DFT results

[RPBE] interstitial F at the coincidence interface of Al-terminated θ-CuAl2(001) with N-terminated WC-type TaN(0001), one solute atom per 1.08 nm², matched at 3:15 surface cells, rotated by 15°, TaN strained by 0.1% and -3.7% (remark: not checked against measurements; an idealized interface, with no sites tried inside the TaN; it's nearly two separate defects in one place): lowest segregation energy relative to an interstitial site in bulk CuAl2 (negative = favored) = -0.83 eV